Calculated properties

1. YGa₇Al₂₄N₃₂ (space group Cm, no. 8), (110) surface: r²SCAN surface formation energy 2.12 J m-2
2. SrTe₂ (space group I4/mcm, no. 140): r²SCAN+rVV10 elongation of the Wulff polyhedron 1, equilibrium morphology flatness 1.127, percentage of total facet area from the dominant form in the equilibrium morphology 44 %, average surface energy of the equilibrium crystal shape 0.56 J m-2, formation energy of a 5 nm nanoparticle -1.195 eV per atom, Wulff crystal sphericity 0.95
3. Zn₃In₂Se₆ (space group R3, no. 146): an optimally tuned hybrid with spin-orbit coupling theoretical E_gap 2.32 eV
4. ZnAlAsSe (space group R3m, no. 160): r²SCAN+rVV10 magnetic moment 0.00 μB/atom
5. Ru₂Ir (space group Cmcm, no. 63): r²SCAN+rVV10 elongation of the Wulff polyhedron 1.02, equilibrium morphology flatness 1.03, average surface energy of the equilibrium crystal shape 3.51 J m-2, formation energy of a 5 nm nanoparticle 0.320 eV per atom, Wulff crystal sphericity 0.95
6. LiSn₄Se₅ (space group I4/m, no. 87): r²SCAN heat of formation -0.57 eV per atom
7. InTi3N2 (space group P63/mmc): r²SCAN volume per atom 12.7 A^3/atom
8. ammonium hexachloroplatinate (space group Fm3̄m, no. 225): the study of doping limits (r²SCAN+rVV10, against HSE06's band edges) E_CBM − E_pin for n-type doping 0.30 eV
9. BaSrAuSi₃ (space group Fmmm, no. 69), (010) surface: r²SCAN WF 1.92 eV
10. NiCuAl (space group Cmcm), (001) surface, no spin: r²SCAN surface formation energy 2.05 J m-2
11. Ca₃Pd₆Bi₅ (space group Immm, no. 71), (123) surface: r²SCAN surface formation energy 0.65 J m-2
12. AgHg₂BSe₄ (space group I4̄, no. 82), (110) surface: the study of adsorption in HSE06+D4 (starting from r²SCAN+rVV10's structures) CO adsorption energy (HSE06+D4) -0.47 eV
13. Zr₂Fe₃Ir (space group R3̄m, no. 166): r²SCAN bulk modulus B 163 GPa
14. Fe₅Al (space group C2/m, no. 12), nitrogen at an interstitial site (Nᵢ): r²SCAN binding energy for single-N insertion 0.12 eV, partial atomic volume of a single added N atom 5.3 Å³, change in total magnetic moment of the cell on adding one N atom -1.31 μB
15. hafnium carbodiimide (space group Pbcn, no. 60): r²SCANh theoretical Eg (direct) 3.80 eV, theoretical electronic band gap Eg with SOC included 3.80 eV, crystal density 3.81 g cm⁻³, formation energy ΔEcp relative to the most competing phases 29 meV/atom
16. Co4Al3Ge (space group R-3m): r²SCAN heat of formation -0.41 eV per atom
17. Hg₂CdSeS₂ (space group Cm, no. 8), (010) surface: r²SCAN surface formation energy 0.29 J m-2
18. ErIrP (space group Pnma), (112) surface: r²SCAN WF 3.61 eV
19. YZr₄Ru₅ (space group P4/mmm, no. 123): r²SCAN theoretical E_gap 0.00 eV
20. Sr₈Pt₇GeTe₈O₄₈ (space group P312, no. 149): r²SCANh magnetic moment 0.00 μB/atom
21. Y₂Ru₅Ga₉ (space group I4/mmm, no. 139), (102) surface: r²SCAN WF 4.43 eV
22. anglesite (lead sulfate) (space group Pnma, no. 62): HSE HSE06 Fermi surface complexity factor for electrons 2.5, minimum eigenvalue of the electron effective mass tensor at the HSE06 level 0.87 m₀, HSE06 electron effective mass along the heaviest direction 2.05 m₀, smallest HSE06 direct gap between the first and second conduction bands near the band edge 0.00 eV, assured electron complexity factor (HSE06) 2.5, assured electron density-of-states effective mass (HSE06) 2.29 m₀
23. Sr8Rh16B16O (space group C2), no spin: r²SCAN crystal density 6.92 g cm⁻³, E_coh 5.64 eV per atom, N(EF) 0.181 per eV per atom
24. luzonite-type InGa3P4 (space group P-43m): DD-RSH-CAM with spin-orbit coupling theoretical Eg^dir − Eg (DD-RSH-CAM) 0.00 eV
25. potassium stannate (space group Pnma, no. 62): the study of doping limits (r²SCAN, against HSE06's band edges) E_CBM − E_pin for n-type doping -0.45 eV
26. LaRhO3 (space group Pnma), neutral O vacancy, O-rich: r²SCAN ΔEf 3.68 eV
27. La₂Zn₇Ga (space group P4mm, no. 99): r²SCAN magnetic moment 0.00 μB/atom
28. Pb₃WO₆ (space group P2₁/c, no. 14): HSE06+D3 theoretical E_gap 3.24 eV
29. aluminum: r²SCAN with the RPA's correction RPA-corrected average energy of a set of vacancies 0.62 eV
30. PbB₂Se₄ (space group P2₁/c, no. 14): r²SCAN ε∞ (r2SCAN) 7.61
31. V36MoRh17C18 (space group P-6m2): r²SCAN magnetic moment 0.00 μB/atom
32. Ni₂SiP (space group Pbca, no. 61): HSE theoretical E_gap 0.00 eV